crystal; symmetry; system; theory; remark; result
Li2TaNbO6; R3; neutral Nb-on-Ta antisite, 40-atom cell, from the pure elements; SevenNet-0 (machine-learned potential); -; E_form 1.2 eV
Ta2NbSi6; C222, No. 21; Si(Ta) (q = 0) center, 36-atom cell; optB88-vdW; -; DOS within ~0.4 eV of EF 0.313 states/eV per atom
Na2Bi2Se3S; Imm2, No. 44; -; PBEsol+D3(BJ); doubtful: it includes the strain energy of another functional's geometry; formation energy from the elements -0.7 eV atom⁻¹
InGaNAs; P3m1; (11-20) surface, 7.6 Å film; PBE; -; E_vac − E_CBM 4.6 eV